DFT results

Within PET-OMAD-S (machine-learned potential), Mg2Pb3S3Se2 [R3m] is found to have a mean atomic volume of 23.4 Å^3/atom.

Within hybrid DFT (HSE06), a Ge(Ga) center in Ga₂Al₄AsSb₅ [Pmm2, orthorhombic] (on 1 of 8 sublattice sites) is found to have a calculated largest energy gap near the Fermi level of 0.746 eV and a calculated gap between the highest occupied and lowest unoccupied levels of 0.000 eV.

Within DFT (r2SCAN), VCr₂(001) [I4/mmm, tetragonal] (t_film = 17.2 Å) (remark: doubtful) is found to have a surface energy γ of 2.45 J m-2.

Within TM, a Ta(Zr) center (next to 3 C and 3 N) in Zr₂TiCN₂ [P3m1, trigonal] (on 1 of 8 sublattice sites) (remark: doubtful: it includes the strain energy of another functional's geometry) is found to have a ΔE_sub of 1.01 eV.